Q: What does r2SCAN give for Pd4Ag5 intermetallic [I4/mmm]?
A: The ΔEf is -0.07 eV per atom.

Q: What does r2SCAN give for BaSr3PBr5 [Imm2]?
A: The ΔEf is -2.29 eV per atom.

Q: What does HSE06+D3(BJ) give for an ultrathin sheet of silver rhodium bromide (Ag2RhBr6) [P-31m] (1 layer) (remark: doubtful: it includes the strain energy of another functional's geometry)?
A: The ΔEf is -0.48 eV per atom.

Task: estimate the PET-OMAD-S (machine-learned potential) result for Ga5N3Se2S [Pmm2].
Answer: ΔEf -0.45 eV per atom

Q: What does GAM give for CdSnS2 [P63mc] (remark: doubtful: it includes the strain energy of another functional's geometry)?
A: The ΔEf is -0.35 eV per atom.

Q: What does HSE06 give for Zr5FeZn4 intermetallic [P4/mmm] (remark: doubtful: it includes the strain energy of another functional's geometry)?
A: The ΔEf is -0.23 eV per atom.

Q: What does HSE06 give for RaI3Br [P1] (remark: doubtful: it includes the strain energy of another functional's geometry)?
A: The ΔEf is -1.33 eV per atom.

Q: What does MACE-MPA-0 (machine-learned potential) give for magnesium palladium aluminum germanide (Mg3PdAl3Ge2) [P-62m]?
A: The ΔEf is -0.36 eV per atom.

Q: What does TPSS give for hafnium phosphide (Hf4P5) [I4/m]?
A: The ΔEf is -1.12 eV per atom.

Q: What does PBEsol give for CrMoFe intermetallic [Cmmm]?
A: The ΔEf is 0.09 eV per atom.

Q: What does rVV10 give for MoTlOCl4 [C2]?
A: The ΔEf is -1.38 eV per atom.

Q: What does rVV10 give for an ultrathin sheet of manganese platinum oxide (MnPt3O8) [R-3m] (1 layer) (remark: not the ground state)?
A: The ΔEf is -0.82 eV per atom.

Q: What does optB88-vdW give for Rb3NbSeSTe2 [Cm]?
A: The ΔEf is -1.11 eV per atom.

Q: What does SevenNet-0 (machine-learned potential) give for hafnium titanium nitride (Hf2Ti2N3) [C2/m]?
A: The ΔEf is -1.64 eV per atom.

Task: estimate the PBEsol result for cadmium magnesium zinc telluride (Cd2MgZn5Te8) [Cm].
Answer: ΔEf -0.43 eV per atom

Task: estimate the PBEsol result for Sr3BeN2O [P4/mmm].
Answer: ΔEf -1.43 eV per atom